{"formula": "TlLuTe2", "sg": "P63/mmc", "case": "on the lattice of CsLuTe2", "xc": "r²SCAN", "second-order elastic constant C33 [GPa]": 35.73, "second-order elastic constant C44 [GPa]": 6.62, "ν_VRH": 0.228, "longitudinal sound speed in the polycrystalline material [km s⁻¹]": 2.208, "polycrystalline shear wave velocity [km s⁻¹]": 1.312, "θD from the mean sound velocity [K]": 128.3}
{"formula": "Ti2TaMo5", "sg": "I4/mmm", "xc": "EAM (force field)", "average volume per atom [A^3/atom]": 16.2}